{"compound": "β-Ti3Au", "space_group": "Pm-3n, #223", "system": "manganese on the titanium site (Mn(Ti)), 1 in 24", "method": "SOGGA", "density of states within about 0.4 eV of the Fermi level [states/eV per atom]": 1.062, "spin polarisation near the Fermi level [%]": 1.24, "net spin moment of the cell [μB]": 0.822, "largest spin moment on one atom [μB]": 2.357}
{"compound": "chalcopyrite ZnSnAs2", "space_group": "I-42d, #122", "system": "calcium on the zinc site (Ca(Zn)), 1 in 8", "method": "DFT (LDA)", "substitution energy [eV]": -0.5}
{"compound": "TiCoAl2", "space_group": "R3m, #160", "system": "(11-20) facet, 7.1 Å film", "method": "DFT-PBEsol", "computed band gap [eV]": 0.0}
{"compound": "ZnIn2Se4", "system": "2D form", "method": "DFT-r2SCAN", "remark": "doubtful", "work function [eV]": 6.5}
{"compound": "ZrTiAg", "space_group": "I4mm, #107", "method": "PET-OMat-S (machine-learned potential)", "elastic constant C44 [GPa]": 57.35, "Poisson's ratio (Hill average)": 0.329, "longitudinal speed of sound in a polycrystal [km/s]": 4.622, "transverse speed of sound in a polycrystal [km/s]": 2.334, "elastic Debye temperature [K]": 289.8}
{"compound": "MgMoF5", "space_group": "C2/c", "system": "Sc substituting for Mg, 1 in 4", "method": "DFT-HSE06", "remark": "not the ground state; doubtful: the k-mesh, or the interpolation on it, may be too coarse", "computed gap between filled and empty levels [eV]": 0.097}
{"compound": "MoN", "space_group": "P63/mmc, #194", "system": "strontium on the molybdenum site (Sr(Mo)) (site 1 of 2), 1 in 16", "method": "DFT-r2SCAN", "substitution energy [eV]": 1.6}
{"compound": "TiAg2", "space_group": "P6/mmm, #191", "system": "(10-11) facet, 11.1 Å film", "method": "DFT-HSE06", "remark": "doubtful: it includes the strain energy of another functional's geometry", "surface energy [J/m²]": 1.2}
{"compound": "Sr2CaCu2", "space_group": "P4/mbm", "system": "Y substituting for Ca, 1 in 6", "method": "DFT-HSE06", "substitution energy [eV]": 0.3}
{"compound": "RbScHgBr6", "space_group": "P312", "system": "(11-20) surface, 7.1 Å film", "method": "HSEsol", "ionization potential [eV]": 7.9}
{"compound": "Ta4C5", "space_group": "I4/m", "method": "DFT-r2SCAN", "computed band gap [eV]": 0.0}
{"compound": "PdCuAsO", "space_group": "P4/nmm", "system": "(100) surface, 3.9 Å film", "method": "DFT-PBEsol", "surface energy [J/m²]": 0.7}
{"compound": "Zr8C4N3O", "space_group": "R-3m", "system": "neutral N vacancy, 32-atom cell", "method": "MVS", "density of states within about 0.4 eV of the Fermi level [states/eV per atom]": 0.259}
{"compound": "Cd2OS", "space_group": "Cmc21, #36", "system": "(110) facet, 10.5 Å film", "method": "MS-B86bl", "remark": "doubtful: it includes the strain energy of another functional's geometry", "surface energy [J/m²]": 0.5}
{"compound": "cubic Laves phase YbRh2", "system": "neutral ytterbium vacancy (V(Yb)), 24-atom cell", "method": "DFT-PBEsol", "mean outward shift of the defect site's first shell of neighbours [Å]": -0.037, "largest shift of a host atom [Å]": 0.305}
{"compound": "AlAsSe3", "space_group": "C2/m, #12", "system": "neutral aluminum antisite on the arsenic site (Al(As)), 30-atom cell", "method": "r2SCAN+D3(BJ)", "mean outward shift of the defect site's first shell of neighbours [Å]": 0.226, "largest shift of a host atom [Å]": 0.292}
{"compound": "Au2CuSn4", "space_group": "C2/m, #12", "system": "neutral tin vacancy (V(Sn)) (5-fold site), 28-atom cell, from the pure elements", "method": "DFT-PBEsol", "formation energy [eV]": 1.6}
{"compound": "VMo", "space_group": "Fd-3m", "method": "DFT (LDA)", "remark": "doubtful: it includes the strain energy of another functional's geometry", "formation energy [eV per atom]": -0.1}
{"compound": "MgGeSbAs", "space_group": "I212121, #24", "method": "DFT-PBEsol", "formation energy [eV per atom]": -0.1}
{"compound": "KO3Br", "space_group": "R3m, #160", "system": "(11-20) facet, 11.9 Å film", "method": "MS2", "remark": "doubtful: it includes the strain energy of another functional's geometry", "surface energy [J/m²]": 0.2}
{"compound": "ordered Mg0.25Zn0.75O", "space_group": "Cc, #9", "system": "copper on the zinc site (Cu(Zn)) (site 3 of 3), 1 in 12", "method": "DFT-PBEsol", "substitution energy [eV]": 2.7}
{"compound": "Pd3TeSe3", "space_group": "Cm, #8", "method": "SevenNet-0 (machine-learned potential)", "volume [Å³ per atom]": 21}
{"compound": "SrCuSF", "space_group": "P4/nmm, #129", "system": "(100) facet, 9.7 Å film", "method": "r2SCAN+D4", "electron affinity [eV]": 1.8}
{"compound": "KAg2VO4", "space_group": "I-42m, #121", "system": "(100) facet, 8.7 Å film", "method": "DFT-HSE06", "electron affinity [eV]": 3.5}
{"compound": "CsGaSe2", "space_group": "C2/c, #15", "system": "tin on the gallium site (Sn(Ga)), 1 in 8", "method": "MS0", "remark": "doubtful: it includes the strain energy of another functional's geometry", "substitution energy [eV]": 1.6}
{"compound": "Bi2AsTe", "space_group": "R-3m, #166", "method": "DFT (LDA)", "density of states within about 0.4 eV of the Fermi level [states/eV per atom]": 0.530}
{"compound": "CaSnP2O8", "space_group": "C2/m, #12", "method": "DFT-r2SCAN", "onset of strong absorption (10 per μm) [eV]": 5.745, "reflectance at 589 nm [%]": 6.650, "refractive index at 589 nm": 1.695, "extinction coefficient at 589 nm": 0.000, "refractive index at 193 nm": 1.881, "extinction coefficient at 193 nm": 0.231}
{"compound": "ordered Mg0.5Cd0.5O", "space_group": "Pmmn, #59", "system": "(100) facet, 9.4 Å film", "method": "DFT-r2SCAN", "ionization potential [eV]": 4.7}
{"compound": "cinnabar-type HgTe", "system": "cobalt on the mercury site (Co(Hg)), 8.33% Co", "method": "PBEsol+SOC", "remark": "doubtful: the moment doesn't fit the electron count, so bands are partly filled on this k-mesh", "net spin moment of the cell [μB]": 2.623, "largest spin moment on one atom [μB]": 1.736, "largest orbital moment on one atom, in size [μB]": 0.169}
{"compound": "LaAlO3", "space_group": "Imma", "system": "Ge substituting for Al, 25% Ge", "method": "WC", "remark": "doubtful", "net spin moment of the cell [μB]": 0.364, "largest spin moment on one atom [μB]": 0.041}
{"compound": "Pt3Cu4Al", "space_group": "R3m, #160", "method": "PET-OMAD-S (machine-learned potential)", "lowest optical phonon at the zone centre (negative if imaginary) [cm⁻¹]": 31.72}
{"compound": "CdTe", "method": "CAM-B3LYP", "computed widest gap near the Fermi level [eV]": 3.986, "computed gap between filled and empty levels [eV]": 3.986, "expt.": "band gap 1.43 eV (zincblende, 298 K)"}